When gaseous PtCl2(PMe3) (name: dichloro(trimethylphosphine)platinum) is calculated with ωB97X-D3(BJ), the zero-point energy is 3.240 eV. When gaseous SbCl2(NiPr2)⁺ (doublet, cation of: dichloro(diisopropylamido)antimony) is calculated with ωB97X-D3(BJ) (remark: the ion is at best metastable), the zero-point energy is 5.397 eV. When gaseous Cr(C2Me2)(CO)4 (name: (2-butyne)tetracarbonylchromium) is calculated with ωB97X-D3(BJ), the zero-point energy is 3.324 eV. We ran ωB97X-D3(BJ) on gaseous NbCl4(OiPr)⁻ (doublet, anion of: tetrachloro(isopropoxo)niobium) and found that its zero-point energy is 2.816 eV. We ran ωB97X-D3(BJ) on gaseous TaF4(NiPr2)⁻ (doublet, anion of: (diisopropylamido)tetrafluorotantalum) and found that its zero-point energy is 5.529 eV.